| Formula | Case | Functional | Remark | Result |
|---|---|---|---|---|
| pristine MgO(100) | etch step F2(g) → F (on 1 Mg and 1 O) + F (on 1 Mg) (F2 breaking its F-F bond), supercell cross-section 1.41 nm² | HSE06-D3(BJ)//r2SCAN+rVV10 | - | calculated HOMO–LUMO gap of the thin slab before the step, including surface states 4.86 eV; E_HOMO (slab, before reaction, vs. vacuum) -6.12 eV; E_LUMO − E_vac of the slab before reaction -1.26 eV; calculated electronic gap of the thin slab model with surface-bound products, counting surface states 2.67 eV |
| C at the asymmetric 35.4° grain boundary (1 -4 1)/(-11 -4 5) (Σ27) in fcc Cu | lowest-energy structure located, 2.46 solutes per nm² | DFT (r2SCAN) | the solute changed the boundary's structure | d_min(C-Cu) 1.96 Å; mean net atomic charge of the C solutes from Bader analysis -0.68 e; avg. Voronoi volume (C solutes) 7.5 Å3 |